First-principles data

a-SiO2 with an OH site density of 4.1 sites/nm², reaction [C2H3O2]* + Zr(NMe2)4 → NMe2* + [C2H3O2]Zr(NMe2)3 (Zr(NMe2)4 = tetrakis(dimethylamido)zirconium) at a full inhibitor layer of acetic acid (bound by AcOH + OH* → C2H3O2* + H2O; 3.4 per nm²), less one molecule per cell,, at a gas pressure of 10 Pa, in a 1.45 nm² simulation cell by transition-state theory on optB88-vdW//r2SCAN+rVV10 (remark: not checked against measurements; an unconfirmed saddle; one patch of a glass that a learned potential made; the slab has a lower form; with estimated vibrations) => log10 of the site-normalised net rate (s⁻¹) at 150 °C, parallel reactions not considered 4.0, log10 of the site-normalised net rate (s⁻¹) at 250 °C, parallel reactions not considered 2.7, log10 of the site-normalised net rate (s⁻¹) at 350 °C, parallel reactions not considered 1.4
a-Al2O3 with an OH site density of 7.2 sites/nm², reaction SiMe3(NEt2) → SiMe3* + NEt2* (SiMe3(NEt2) = (diethylamino)trimethylsilane), at a gas pressure of 10 Pa, in a 1.11 nm² simulation cell by transition-state theory on rev-vdW-DF2//r2SCAN+rVV10 (remark: this method missed its lab check on sticking probabilities; one patch of a glass that a learned potential made; the product can fall back, so it assumes a further step that takes 1 s; the slab has a lower form; with estimated vibrations) => log10 of the site-normalised net rate (s⁻¹) at 150 °C, parallel reactions not considered -12.6, log10 of the site-normalised net rate (s⁻¹) at 250 °C, parallel reactions not considered -11.0, log10 of the site-normalised net rate (s⁻¹) at 350 °C, parallel reactions not considered -11.5, log10 of the site-normalised net rate (s⁻¹) at 450 °C, parallel reactions not considered -12.2
bare tungsten(110), reaction HfCp(NMe2)3 → C11H22HfN3* + H* (by C-H scission; HfCp(NMe2)3 = (cyclopentadienyl)tris(dimethylamido)hafnium) at a full inhibitor layer of trimethoxy(phenyl)silane (bound by SiPh(OMe)3 → SiC9H13O3* + ½ H2; 1.3 per nm²), at a gas pressure of 10 Pa, in a 1.48 nm² simulation cell by transition-state theory on r2SCAN+rVV10 (remark: not checked against measurements; assumes that the H is carried off; other bonds change too; with estimated vibrations) => log10 of the site-normalised net rate (s⁻¹) at 150 °C, parallel reactions not considered -1.8, log10 of the site-normalised net rate (s⁻¹) at 250 °C, parallel reactions not considered -2.8, log10 of the site-normalised net rate (s⁻¹) at 350 °C, parallel reactions not considered -3.5
a-Si3N4 with 4.3 NH2/nm² and 4.3 NH/nm², reaction [C3H4F3S]* + MoO2Cl2 → Cl* + [C3H4F3S]MoO2Cl at a full inhibitor layer of CF3C2H4SH (bound by CF3C2H4SH + NH2* → C3H4SF3* + NH3; 3.4 per nm²), at a gas pressure of 10 Pa, in a 1.16 nm² simulation cell by transition-state theory on r2SCAN+rVV10 (remark: not checked against measurements; from a constrained structure, not a true saddle; its edge-sharing tetrahedra may be unusually reactive; one patch of a glass that a learned potential made; the slab has a lower form; the true top may be higher; with estimated vibrations) => log10 of the site-normalised net rate (s⁻¹) at 250 °C, parallel reactions not considered 0.9, log10 of the site-normalised net rate (s⁻¹) at 400 °C, parallel reactions not considered 0.6, log10 of the site-normalised net rate (s⁻¹) at 550 °C, parallel reactions not considered 0.5
a-HfO2 with an OH site density of 6.7 sites/nm², reaction O-H* + Hf(NMe2)4 → O-Hf(NMe2)3* + HNMe2 (Hf(NMe2)4 = tetrakis(dimethylamido)hafnium) at a full inhibitor layer of aniline (bound by aniline + OH* → C6H6N* + H2O; 4.2 per nm²), at a gas pressure of 10 Pa, in a 1.19 nm² simulation cell by transition-state theory on HSE06-D3(BJ)//r2SCAN+rVV10 (remark: not checked against measurements; a surface atom is drawn up, over an unknown barrier; an unconfirmed saddle; one patch of a glass that a learned potential made; with estimated vibrations) => log10 of the site-normalised net rate (s⁻¹) at 150 °C, parallel reactions not considered -28.4, log10 of the site-normalised net rate (s⁻¹) at 250 °C, parallel reactions not considered -24.0, log10 of the site-normalised net rate (s⁻¹) at 350 °C, parallel reactions not considered -21.0
bare ruthenium(0001), reaction PhPO3H2 → C6H6O3P* + H* (by O-H scission; PhPO3H2 = phenylphosphonic acid), at a gas pressure of 10 Pa, in a 1.01 nm² simulation cell by transition-state theory on r2SCAN+rVV10 (remark: this method missed its lab check on sticking probabilities) => log10 of the site-normalised net rate (s⁻¹) at 150 °C, parallel reactions not considered 4.3, log10 of the site-normalised net rate (s⁻¹) at 250 °C, parallel reactions not considered 4.3, log10 of the site-normalised net rate (s⁻¹) at 350 °C, parallel reactions not considered 4.2, log10 of the site-normalised net rate (s⁻¹) at 450 °C, parallel reactions not considered 4.2
TiN(111) capped by 1 ML O in the next-layer N positions, with one in three O bearing H, reaction O-H* + MoOF4 → O-MoF4(OH)*, at a gas pressure of 10 Pa, in a 0.93 nm² simulation cell by transition-state theory on optB88-vdW//r2SCAN+rVV10 (remark: r2SCAN+rVV10 missed its lab check on sticking probabilities; crowded by its periodic images; the adsorbed molecule is an ion; the product can fall back, so it assumes a further step that takes 1 s) => log10 of the site-normalised net rate (s⁻¹) at 150 °C, parallel reactions not considered -5.0, log10 of the site-normalised net rate (s⁻¹) at 250 °C, parallel reactions not considered -4.2, log10 of the site-normalised net rate (s⁻¹) at 350 °C, parallel reactions not considered -4.3, log10 of the site-normalised net rate (s⁻¹) at 450 °C, parallel reactions not considered -5.5
Cu(100), with half a layer of Cl in fourfold hollows (c(2×2)), reaction BuSH → SBu* + H* (by S-H scission, on the surface's metal atoms; BuSH = butanethiol), at a gas pressure of 10 Pa, in a 1.01 nm² simulation cell by transition-state theory on rev-vdW-DF2//r2SCAN+rVV10 (remark: this method missed its lab check on sticking probabilities; assumes that the H is carried off; other bonds change too; with estimated vibrations) => log10 of the site-normalised net rate (s⁻¹) at 150 °C, parallel reactions not considered -15.3, log10 of the site-normalised net rate (s⁻¹) at 250 °C, parallel reactions not considered -12.6, log10 of the site-normalised net rate (s⁻¹) at 350 °C, parallel reactions not considered -10.8, log10 of the site-normalised net rate (s⁻¹) at 450 °C, parallel reactions not considered -9.5